Simulation summary

PET-OMat-S (machine-learned potential) predicts that Ta4V4Pd in Cm has a ΔEf of -0.05 eV atom⁻¹.
HSE gives the (100) Ti8Si surface in I4/mmm, tetragonal (film thickness 12.9 Å) a work function Φ of 3.71 eV.
HSE gives AcLaTl2TeSe3 in Pm an atomic volume of 35.1 Å³/atom.
r²SCAN predicts that a neutral Zr vacancy in ZrMoO4 in Cmmm (24-atom cell) has an average outward breathing displacement of the defect's nearest neighbours of 0.241 Å and a largest displacement of a host atom of 0.313 Å.
r2SCAN+D4 predicts that an I_Se center in Cs4KCuO2Se in P4/mmm, tetragonal (1 of 4 replaced) (remark: doubtful: the moment doesn't fit the electron count, so bands are partly filled on this k-mesh) has a cell spin magnetic moment of 0.750 μB and a maximum spin magnetic moment on a single atom of 0.010 μB.
GGA-PBEsol gives the (100) CaFeIrP2 surface in I-4m2, tetragonal (film thickness 7.8 Å) (remark: doubtful: the cells may differ in a second way, such as a distortion that only some of them made, so their differences needn't come from the stated change) a surface formation energy of 1.64 J/m2.
HSE gives a V_Zr[0] center (next to 4 P) in Zr4GeP2 in P21/m, monoclinic (28-atom simulation cell, with respect to the elemental phases) (remark: doubtful: it includes the strain energy of another functional's geometry) a defect formation energy of 3.42 eV.
r2SCAN+D3(BJ) gives a Cl_S center (site 1 of 4) in TiMo3S4Se4 in P3m1, trigonal (1 of 16 replaced) an a-axis length of 3.277 Å, a cell parameter along the c axis of 25.21 Å, an average distance from the impurity site to the 3 nearest atoms of 2.516 Å and a relative change in volume per atom of 0.324 %.